DFT results

According to HSE06+D3(BJ), a Mo vacancy near the amorphous HfO₂/monolayer MoS₂ interface (depth 3.0 Å in the MoS₂ monolayer from interface 1, 6 S neighbours) (remark: one site in one model; includes a wider rearrangement of the stack; the carrier is trapped on other atoms nearby; not converged with the cell's size; this method missed its lab check) has a spacing of the (q/q−1) and (q+1/q) charge transition levels, U_eff = ε(q/q−1) − ε(q+1/q), at q = +3 of 0.59 eV, a spacing of the (q/q−1) and (q+1/q) charge transition levels, U_eff = ε(q/q−1) − ε(q+1/q), at q = +2 of 0.10 eV, a spacing of the (q/q−1) and (q+1/q) charge transition levels, U_eff = ε(q/q−1) − ε(q+1/q), at q = +1 of 0.51 eV, a spacing of the (q/q−1) and (q+1/q) charge transition levels, U_eff = ε(q/q−1) − ε(q+1/q), at q = 0 of 0.23 eV and a spacing of the (q/q−1) and (q+1/q) charge transition levels, U_eff = ε(q/q−1) − ε(q+1/q), at q = -1 of -0.13 eV.

According to r2SCAN with HSE06 band edges, oxygen-site selenium (Se_{O}) in YAG garnet (at the chemical-potential limit giving the lowest formation energy, Δμ(Se) = 0 eV, Δμ(O) = -3.04 eV (elemental references)) (remark: an unsure finite-size correction; not checked against measurements) has an energy of formation for net charge +6 with the electron chemical potential at the VBM of -5.01 eV, an energy of formation for net charge +5 with the electron chemical potential at the VBM of -4.50 eV, an energy of formation for net charge +4 with the electron chemical potential at the VBM of -4.11 eV and an energy of formation for net charge +3 with the electron chemical potential at the VBM of -2.13 eV.

At the r2SCAN+rVV10 level, the band of the N-H stretch of weakly hydrogen-bonded NH bonded to two Si (2 modes per cell) at the reacting site before the step Ru(dmbd)(CO)3 → Ru(dmbd)(CO)2* + CO (dmbd = 2,3-dimethylbutadiene) on β-Si3N4(0001) with 6.0 NH2 and 6.0 NH per nm² (1.5 nm² cell) shows a mean bond length ⟨r⟩ of the stretching bonds of 1.021 Å, a Cartesian force constant of the bonded pair projected onto the bond axis of 38.1 eV/Å² and a d_HB(H···N) of 2.24 Å.

At the HSE06-D3(BJ)//r2SCAN+rVV10 level, the reaction Si-H* + Cu(hfac)(vtms) → Si-Cu(vtms)* + Hhfac (ligand exchange on a hydrogen-ended surface; vtms = vinyltrimethylsilane) on Si(100)-(2×1) with a monolayer of hydrogen (one H on every dimerized Si) (cell area 1.18 nm²) (remark: not checked against measurements; crowded by its periodic images) shows a reaction barrier with respect to the adsorbed initial state of 0.98 eV, a barrier height measured from the separated reactants of 0.10 eV and a reverse activation barrier E_a,r with respect to the adsorbed products of 0.19 eV.